Simulation summary

monoclinic hafnium(IV) oxide (P21/c), tin on the hafnium site (Sn_Hf), total magnetic moment 1 μB for q = -1 and 0 μB for q = -2 by HISS (remark: one charge is never the lowest (negative U); such values missed their lab check) => Eem for electron capture at q = -1 (vertical, if radiative) 0.30 eV, vertical absorption energy for exciting an electron from the defect at charge -2 to the conduction band 2.83 eV
4H-carborundum (P63mc), silicon self-interstitial (Si_i), total magnetic moment 1 μB for q = +3 and 0 μB for q = +2 by DD-r2SCAN (remark: one charge is never the lowest (negative U); such values missed their lab check) => Eem for electron capture at q = +3 (vertical, if radiative) 2.08 eV, vertical absorption energy for exciting an electron from the defect at charge +2 to the conduction band 2.84 eV, vertical emission energy for recombination of a valence band hole with the defect in charge state +2 0.66 eV, Franck-Condon photoionization energy for hole release from charge +3 1.42 eV
diamond cubic Si (Fd-3m), interstitial N, net spin 0 μB at charge +1 and 1 μB at charge 0 by HISS (remark: such values missed their lab check) => Eem for electron capture at q = +1 (vertical, if radiative) 0.65 eV, vertical absorption energy for exciting an electron from the defect at charge 0 to the conduction band 0.94 eV, vertical emission energy for recombination of a valence band hole with the defect in charge state 0 0.48 eV, Franck-Condon photoionization energy for hole release from charge +1 0.77 eV
GaN (gallium mononitride), silicon on the nitrogen site (Si_N), total magnetic moment 1 μB for q = +2 and 2 μB for q = +1, metastable configuration at q = +2 by HSE (remark: one charge is never the lowest (negative U); the same atoms are lower as another defect; such energies were too low in their lab check) => Eem for electron capture at q = +2 (vertical, if radiative) 2.25 eV, Franck-Condon photoionization energy for hole release from charge +2 0.96 eV
beta-trisilicon tetranitride (P63/m), chromium on the silicon site (Cr_Si), total magnetic moment 3 μB for q = -1 and 4 μB for q = -2 by HISS (remark: such values missed their lab check) => Eem for electron capture at q = -1 (vertical, if radiative) 1.30 eV, vertical absorption energy for exciting an electron from the defect at charge -2 to the conduction band 3.00 eV, vertical emission energy for recombination of a valence band hole with the defect in charge state -2 3.63 eV, Franck-Condon photoionization energy for hole release from charge -1 5.33 eV
zinc blende SiGe, manganese on the silicon site (Mn_Si), ordered-alloy cell, N↑ − N↓ equivalent to 4 μB with defect charge -1 and 5 μB with defect charge -2 by r²SCAN (remark: such energies were too low in their lab check) => Eem for electron capture at q = -1 (vertical, if radiative) 0.07 eV, vertical absorption energy for exciting an electron from the defect at charge -2 to the conduction band 0.20 eV, vertical emission energy for recombination of a valence band hole with the defect in charge state -2 0.57 eV, Franck-Condon photoionization energy for hole release from charge -1 0.70 eV
InGaZnO4 (P2/m), Hg on Ga's site, with its cations ordered, net spin 0 μB at charge +1 and 1 μB at charge 0 by HISS (remark: a lower electronic state was found; such values missed their lab check) => Eem for electron capture at q = +1 (vertical, if radiative) 2.36 eV, Franck-Condon photoionization energy for hole release from charge +1 1.68 eV
InP (indium monophosphide), oxygen on the phosphorus site (O_P), total magnetic moment 0 μB for q = +1 and 1 μB for q = 0 by HISS (remark: such values missed their lab check) => Eem for electron capture at q = +1 (vertical, if radiative) 0.19 eV, vertical absorption energy for exciting an electron from the defect at charge 0 to the conduction band 0.46 eV, vertical emission energy for recombination of a valence band hole with the defect in charge state 0 1.27 eV, Franck-Condon photoionization energy for hole release from charge +1 1.53 eV
alpha-quartz SiO2 (P3221), S on O's site, net spin 1 μB at charge +1 and 0 μB at charge 0 by DD-r2SCAN (remark: such values missed their lab check) => Eem for electron capture at q = +1 (vertical, if radiative) 6.17 eV, vertical absorption energy for exciting an electron from the defect at charge 0 to the conduction band 8.50 eV, vertical emission energy for recombination of a valence band hole with the defect in charge state 0 2.08 eV, Franck-Condon photoionization energy for hole release from charge +1 4.41 eV